Simulation summary

PBEsol gives the (110) MnFe4PtNi4 surface (No. 99) (3.6 Å thick film) a N(E) within ~0.2 eV of EF of 1.030 states/eV per atom, a DOS spin polarization near EF of -51.46 % and a maximum local spin moment of 3.833 Bohr magnetons.
HSE06 predicts that a thin film exposing the (11-20) face of iridium monoboride (film thickness ~14 Å) has a N(E) within ~0.2 eV of EF of 0.295 states/eV per atom.
LDA gives Li2CaGe (No. 225) a N(E) within ~0.2 eV of EF of 0.051 states/eV per atom.
HSE06 gives the (100) Sn2HgBi2 surface (No. 2) (8.8 Å thick film) (remark: doubtful) a N(E) within ~0.2 eV of EF of 0.361 states/eV per atom.
BLYP predicts that a (001) film of MgRuO4 (about 10 Å thick (on the ordered crystal's own axes), with Se for the outermost O) (remark: doubtful: the cells may be in different spin or electronic states, so their differences needn't come from the stated change) has a N(E) within ~0.2 eV of EF of 0.488 states/eV per atom.
HISS predicts that the (10-11) surface of Co2AgSn4 (R-3m) (10.7 Å film) has a N(E) within ~0.2 eV of EF of 0.470 states/eV per atom.
BEEF-vdW gives the (001) Ti3Cu2Al4 surface (No. 12) (20.3 Å thick film) a N(E) within ~0.2 eV of EF of 0.621 states/eV per atom.
rMS-RPBEl predicts that the (0001) Co2GaGe2 surface (No. 164) (18.9 Å thick film) has a N(E) within ~0.2 eV of EF of 0.379 states/eV per atom.
HSE06 predicts that the (110) Fe2Pt3Ni surface (No. 123) (3.8 Å thick film) (remark: doubtful: the run may have ended in a false, metastable or unconverged electronic or spin state) has a N(E) within ~0.2 eV of EF of 0.310 states/eV per atom, a DOS spin polarization near EF of -32.13 % and a maximum local spin moment of 3.676 Bohr magnetons.
TASK gives the (110) RuCo2Al surface (No. 225) (4.1 Å thick film) a N(E) within ~0.2 eV of EF of 0.799 states/eV per atom, a DOS spin polarization near EF of -43.20 % and a maximum local spin moment of 1.865 Bohr magnetons.
HSE06 gives the (110) surface of Nb5Cr4Fe (P4/mmm) (4.3 Å film) a N(E) within ~0.2 eV of EF of 0.522 states/eV per atom, a DOS spin polarization near EF of 17.56 % and a maximum local spin moment of 3.092 Bohr magnetons.
SG4 gives the (001) ZrCoSi surface (No. 62) (7.0 Å thick film) a N(E) within ~0.2 eV of EF of 1.012 states/eV per atom.
PBEsol predicts that LaIrRhSb2 (P4/nmm) has a N(E) within ~0.2 eV of EF of 0.756 states/eV per atom.
HSE06 predicts that the (100) CoPd3Ni4 surface (No. 139) (5.5 Å thick film) (remark: doubtful: the cells may be in different spin or electronic states, so their differences needn't come from the stated change) has a N(E) within ~0.2 eV of EF of 0.316 states/eV per atom, a DOS spin polarization near EF of -37.36 % and a maximum local spin moment of 2.376 Bohr magnetons.
HSE06 gives the (001) ScAu4 surface (No. 87) (8.1 Å thick film) a N(E) within ~0.2 eV of EF of 0.474 states/eV per atom.
HSE06 predicts that the (100) surface of Ba2Y2Bi2S (I4/mmm) (10.3 Å film) has a N(E) within ~0.2 eV of EF of 0.769 states/eV per atom.
PBEsol predicts that the (0001) TaMo6 surface (No. 166) (19.1 Å thick film) has a N(E) within ~0.2 eV of EF of 0.689 states/eV per atom.
vdW-DF3-opt2 predicts that the (110) ordered TiIn0.8Ga0.2 surface (No. 123) (8.3 Å thick film) has a N(E) within ~0.2 eV of EF of 1.205 states/eV per atom.
optB88-vdW predicts that the (110) surface of Ta3W2Ru (P4/mmm) (9.0 Å film) has a N(E) within ~0.2 eV of EF of 0.805 states/eV per atom.
WC gives the (100) surface of NbPd (C2/m) (18.1 Å film) a N(E) within ~0.2 eV of EF of 0.872 states/eV per atom.
r2SCAN+rVV10 gives the (100) MnPtCu2 surface (No. 139) (7.4 Å thick film) a N(E) within ~0.2 eV of EF of 0.347 states/eV per atom, a DOS spin polarization near EF of -25.62 % and a maximum local spin moment of 4.359 Bohr magnetons.
r2SCAN gives the (10-10) MoCo5 surface (No. 189) (7.5 Å thick film) a N(E) within ~0.2 eV of EF of 1.038 states/eV per atom, a DOS spin polarization near EF of -25.40 % and a maximum local spin moment of 1.906 Bohr magnetons.
HISS predicts that the (010) Fe3Si4 surface (No. 12) (7.2 Å thick film) has a N(E) within ~0.2 eV of EF of 0.227 states/eV per atom, a DOS spin polarization near EF of 4.18 % and a maximum local spin moment of 2.882 Bohr magnetons.
PBEsol gives NbAu2 (No. 63) a N(E) within ~0.2 eV of EF of 0.568 states/eV per atom, a G_Hill of 65.15 GPa, a VRH-averaged elastic modulus E of 176.2 GPa, a ν_VRH of 0.353, a polycrystalline longitudinal sound velocity of 4.240 km s⁻¹ and a polycrystalline shear wave velocity of 2.023 km s⁻¹.
HSE06 gives the (110) LaZrPd2 surface (No. 123) (9.5 Å thick film) (remark: doubtful) a N(E) within ~0.2 eV of EF of 0.570 states/eV per atom.
vdW-DF3-opt1 gives Nb5Ge (No. 65) a N(E) within ~0.2 eV of EF of 0.851 states/eV per atom.
r2SCAN+SOC gives the (110) CaMgYZn surface (No. 216) (7.8 Å thick film) a N(E) within ~0.2 eV of EF of 1.036 states/eV per atom.
PBEsol predicts that La3ZnN (R-3c) has a N(E) within ~0.2 eV of EF of 0.618 states/eV per atom.
r2SCAN predicts that the (001) Mg5Pt6Al surface (No. 71) (12.4 Å thick film) has a N(E) within ~0.2 eV of EF of 0.385 states/eV per atom.
optB86b-vdW predicts that a 2D sheet of VPdTe4 (No. 8) (2L) has a N(E) within ~0.2 eV of EF of 0.706 states/eV per atom, a DOS spin polarization near EF of 37.04 % and a maximum local spin moment of 0.994 Bohr magnetons.
PBEsol predicts that a thin film exposing the (10-10) face of Ni2InGa2 (thickness: approx. 11 Å, indexing: ordered cell, substitution: Pb for outermost Ga) has a N(E) within ~0.2 eV of EF of 0.550 states/eV per atom.
optB88-vdW predicts that the (11-20) InAu2Sb surface (No. 166) (10.4 Å thick film) has a N(E) within ~0.2 eV of EF of 0.541 states/eV per atom.